DFT results

crystal & symmetry & case & method & remark & result \\
\hline
Si0.5Ge0.5(100)-(2×1), with one Cl on each dimer atom, after replacing 6.5 Cl per nm² by F & - & reaction Cl(surface) + 1/2 F2(g) → F(surface) + 1/2 Cl2(g), 1.23 nm² cell & rev-vdW-DF2//r²SCAN+rVV10 & r2SCAN+rVV10 missed its lab check on metals; a rebuilt layer, which a real surface needn't reach; one random arrangement of the alloy & mean ΔE$_{rxn}$ from zero up to this coverage -2.00 eV \\
amorphous InGaZnO_x (In/Ga/Zn molar ratio 5/1/6) & - & O atom (neighbours Ga at 1.86 Å (which has 4 O), Zn at 1.99 Å (4 O), Zn at 2.05 Å (4 O), Zn at 2.14 Å (4 O)), defect-free, quenched sample 3 & r²SCAN ΔSCF & not checked against measurements; a learned potential made the glass & O 1s core-level shift (CLS) from the mean O binding energy in the pristine film 0.93 eV \\
an O vacancy with added N near the interface of orthorhombic Hf0.5Zr0.5O2(100) on amorphous SiO2 & - & 0.7 Å into the orthorhombic Hf0.5Zr0.5O2 from interface 1 & hybrid DFT (HSE06) & one site in one model; a metastable level; this method missed its lab check & E$_t$ − E$_V$ (0/-1, o-Hf$_{0.5}$Zr$_{0.5}$O$_2$) 2.82 eV \\
loss of H⁻ from C$_2$H$_4$ on gas-phase electron attachment to leave neutral C$_2$H$_3$ & - & parent molecule: ethylene & CCSD(T)//ωB97X-D3(BJ) & not checked against measurements & thermochemical threshold E$_{th}$(0 K) 3.98 eV \\
diamond-cubic Ge & Fd-3m & W on Ge's site, neutral, 2 unpaired electrons & HSE06 (partly with r²SCAN force constants) + T-matrix and Boltzmann transport & the same calculation in r2SCAN missed its lab check; leaves out scattering by the defect's spin or reorientation; from a small supercell, whose images affect the defect strongly & lattice contribution to the thermal conductivity at room temperature with 1 × 10¹⁷ defects per cm³ 66.4 W/(m K); lattice thermal conductivity κ$_L$ (300 K, 1e18 defects/cm³) 65.3 W/(m K); κ$_{lat}$(300 K) at a defect concentration of 1×10¹⁹ cm⁻³ 58.2 W/(m K); lattice thermal conductivity at room temperature for a defect concentration of 1 × 10²⁰ cm⁻³ 38.3 W/(m K); lattice thermal conductivity (LTC) with 1 × 10^21 defects/cm^3 at room temperature 15.5 W/(m K) \\
B1 magnesia & - & point defect O$_\text{i}$, charge +1, spin 1/2, about C2h symmetry, nucleus: O with 6 Mg at 2.09 to 2.17 Å, 2.43 Å from the atom with the most spin, mean of 2 alike & hybrid DFT (HSE06) & - & isotropic hyperfine parameter a for ¹⁷O -6.53 MHz; ¹⁷O anisotropic HFCC A$_{aniso}$ (A∥ = A$_{iso}$ + 2A_aniso) -7.21 MHz; C$_Q$(¹⁷O) -0.46 MHz; asymmetry parameter of the electric-field-gradient (EFG) tensor 0.62; spin density integrated over the atom's Voronoi cell 0.041 electrons; atomic s spin population ρ$_s$ (PAW sphere) 0.001 electrons \\
a-InGaZnO$_4$ at a low density of 5.53 g/cm³ & - & Ga atom (bonded to 4 O at 1.81 to 1.88 Å), defect-free, quenched sample 6 & r²SCAN with semicore states & such values missed their lab check; a learned potential made the glass; the sign means little, as η is near 1 & C_Q(⁷¹Ga) -8.3 MHz \\
zinc-blende InSb & F-43m & interstitial F, in the growth that favours it most, with chemical potentials relative to the elements of -3.65 eV for F & r²SCAN+rVV10 with HSE06 band edges + a hydrogenic model with r²SCAN's band mass & an unsure finite-size correction; a lower state may be missing; not checked against measurements & charge-state 0 formation energy (E$_F$ at the VB maximum) 1.18 eV \\
bare (110)-oriented molybdenum surface & - & ordered monolayer of the alkyne C8H6 (R-C≡CH → RCC* + ½ H2, R = phenyl), 4.09 molecules per nm², 2 per cell & rev-vdW-DF2 & - & average number of bonds formed with the substrate 6 per molecule; average distance from the adsorbate's C to the surface Mo atoms it is bonded to 2.22 angstrom \\
amorphous Al2O3 with 7.2 OH per nm² & - & reaction O-H* + Mo(PhEt)2 → O-Mo(PhEt)(PhEt·H)* (Mo(PhEt)2 = bis(ethylbenzene)molybdenum) at a full inhibitor layer of bis(dimethylamino)dimethylsilane (bound by SiMe2(NMe2)2 + H* → SiC4H12N* + C2H7N; 1.8 per nm²), 1.11 nm² cell, gas at 10 Pa & transition-state theory on optB88-vdW//r²SCAN+rVV10 & not checked against measurements; a spectator ligand has slipped on or left its metal; an unconfirmed saddle; crowded by its periodic images; one patch of a glass that a learned potential made; the slab has a lower form; with estimated vibrations & log10(k/s⁻¹) from the adsorbed state at 250 °C -17.1 \\
non-crystalline SiBCN with 8 atom % H (represented by Si$_{28}$B$_{24}$N$_{54}$C$_8$H$_{10}$) & - & reaction B-N + H2 → B-H + H-N of one molecule with one B-N bond, at one 1.55 Å bond picked for a low transition state, with the attacked B bonded to 3 N, and the leaving N to 2 B and 1 Si at angles of 105° and 118° to the bond & transition-state theory on r²SCAN+rVV10 & not checked against measurements; the glass is a bond-switching model; this glass's gap and easiest reactions may be those of defects; may be several orders of magnitude too high; no tunnelling or back reaction & log10(k/s⁻¹) at 25 °C, with the molecule already next to the bond -3.5; log₁₀ k$_{eff}$ (effective rate per bond in s⁻¹, equilibrium with 1 bar gas, 25 °C) -5.1 \\
W-site Na in amorphous W$_2$N & - & mean over sites & DFT (r2SCAN) & not checked against measurements; a learned potential made the glass; only 1 site gave a value; sites were chosen for an easy hop of the host's atom & solute–vacancy binding energy for an adjacent W vacancy (positive = attraction) 0.56 eV; migration energy for exchange with a neighbouring W vacancy 0.17 eV; activation energy offset from tungsten self-diffusion by vacancy hopping (migration energy difference minus vacancy binding energy) -2.18 eV \\